DFT results

* 4H-SiC, B dopant on a C site, on the 2a site with 4 Si neighbours at a mean 1.89 Å: r²SCAN with HSE06 band edges (remark: this method missed its lab check on levels) ZPL energy for electron capture by the 0 charge state 2.29 eV, Franck–Condon shift for electron capture at charge 0 0.22 eV, mean energy of the phonons coupled to electron capture by a center of charge 0 89 meV, lower bound on the electron–phonon coupling strength (Huang–Rhys S) for electron capture at defect charge 0 2.5, classical energy barrier to non-radiative electron capture by the defect in charge state 0 4.85 eV, photoluminescence linewidth at 300 K for recombination of a conduction-band electron with the defect in charge state 0 0.34 eV
* cubic AlAs, Rh dopant on an Al site: DFT-HSE06 ZPL energy for electron capture by the +1 charge state 1.55 eV, Franck–Condon shift for electron capture at charge +1 0.29 eV, mean energy of the phonons coupled to electron capture by a center of charge +1 26 meV, lower bound on the electron–phonon coupling strength (Huang–Rhys S) for electron capture at defect charge +1 11.1, classical energy barrier to non-radiative electron capture by the defect in charge state +1 1.39 eV, luminescence peak if a centre of charge +1 captures an electron radiatively 1.26 eV